DFT results

formula & space group & case & functional & remark & substitution energy [eV] \\
\hline
GaAl2N3 & P3m1 & Si substituting for Al (site 2 of 2), 1 in 8 & PBE+D3(BJ) & doubtful: it includes the strain energy of another functional's geometry & 2.3 \\
TaNb3P4 & C2 & O substituting for P (site 3 of 3), 1 in 16 & r2SCAN meta-GGA & - & -0.3 \\
W2CuAl5 & Cmmm & Li substituting for Cu, under +1.6% of biaxial strain in the (110) plane, 1 in 4 & DFT (PBE) & - & 0.2 \\
ordered Hf$_{0.75}$Ti$_{0.25}$N & Pm$\bar{3}$m, no. 221 & O$_{\mathrm{N}}$ center (next to 4 Hf and 2 Ti), 1 in 16 & optB88-vdW & doubtful: it includes the strain energy of another functional's geometry & -1.5 \\
cubic RbCdF3 & - & K substituting for Rb, 1 in 8 & DFT (PBE) & doubtful & 0.1 \\
ordered Hf$_{0.5}$Ti$_{0.5}$Si$_{2}$ & Amm2, no. 38 & Zr$_{\mathrm{Hf}}$ center, 1 in 9 & DFT (PBE) & - & -0.3 \\
CoNi2Si6 & P-3m1 & Zn substituting for Ni, 1 in 8 & PET-OMat-S (machine-learned potential) & - & 2.9 \\
AgCuNiSn & F-43m & Sb substituting for Sn, 1 in 8 & PET-OMAD-S (machine-learned potential) & - & 0.3 \\
CuAgGa2Se4 & I-4 & Pb substituting for Cu, 1 in 4 & DFT-LDA & doubtful: it includes the strain energy of another functional's geometry & 1.2 \\
ordered GaAs$_{0.5}$Sb$_{0.5}$ & P3m1, no. 156 & Cd$_{\mathrm{Ga}}$ center (next to 3 As and 1 Sb), 1 in 18 & r2SCAN+D3(BJ) & doubtful: it includes the strain energy of another functional's geometry & 0.6 \\
In1 S1 Sb1 Te2 & R3m, no. 160 & As$_{\mathrm{Te}}$ center (6-fold site), 1 in 14 & DFT-LDA & doubtful: it includes the strain energy of another functional's geometry & 0.7 \\
TiMoN2 & P-6 & W substituting for Mo (site 1 of 3), 1 in 9 & DFT (PBEsol) & - & 0.1 \\
cubic Laves phase yttrium dialuminide & - & Lu$_{\mathrm{Y}}$ center, 1 in 8 & DFT (PBE) & - & 0.2 \\
HfZrC2 & R-3m & Mo substituting for Zr, under +1% of biaxial strain in the (0001) plane ({111} on the underlying cubic axes), 1 in 8 & r2SCAN meta-GGA & - & 2.3 \\
molybdenum mononitride (MoN) & P6$_{3}$/mmc, no. 194 & C$_{\mathrm{N}}$ center, 1 in 16 & DFT (PBE) & - & 0.2 \\
Nb1 S2 Se2 Ta1 & P3m1, no. 156 & Cl$_{\mathrm{S}}$ center (next to 3 Ta), 1 in 8 & PBE+D3(BJ) & - & -0.4 \\
beta-silver monoiodide & P6$_{3}$mc, no. 186 & Br$_{\mathrm{I}}$ center, 1 in 18 & DFT (PBEsol) & - & 0.0 \\
YCu2Er & Fm-3m & Zn substituting for Cu, 1 in 16 & r2SCAN meta-GGA & doubtful: it includes the strain energy of another functional's geometry & -0.3 \\
Bi1 Ga4 Sb3 & P$\bar{4}$m2, no. 115 & S$_{\mathrm{Sb}}$ center (site 2 of 2), 1 in 12 & PET-MAD-S 1.6 (machine-learned potential) & - & 0.0 \\
kesterite copper zinc silicon selenide & - & In$_{\mathrm{Zn}}$ center, 1 in 4 & DFT (PBEsol) & - & 1.5 \\
rutile VO2 & P42/mnm & Bi substituting for V, 1 in 8 & r2SCAN meta-GGA & doubtful: two programs disagree under PBEsol & 5.4 \\
α′-Ag3In & Pm-3m & Cd substituting for In, 1 in 8 & MACE-MPA-0 (machine-learned potential) & - & 0.0 \\
As3 Ga1 In2 & P3m1, no. 156 & Si$_{\mathrm{As}}$ center (site 2 of 6), 1 in 18 & DFT (PBEsol) & - & 1.4 \\
C2 Mo1 Ti1 & R$\bar{3}$m, no. 166 & N$_{\mathrm{C}}$ center, 1 in 14 & DFT (PBEsol) & - & -1.4 \\